crystal, case, functional, remark, "energy of the transition state relative to the neutral dangling bond alone, H2 in the gas and a hole at the valence edge of 4H-SiC [eV]"
"near-interface Si dangling bond backed by three C, Al2O3 on 4H-SiC(0001)", "0.9 Å into the 4H-SiC from interface 1, the Si face, (0001), of 4H-SiC against Al2O3, total charge +1, reaction: Si-H + H on an anion → bare Si + H2", HSE, one path at one site in one model; the H2 is bound to the site; a doubtful saddle; no saddle lies above both ends; this method missed its lab check, -1.48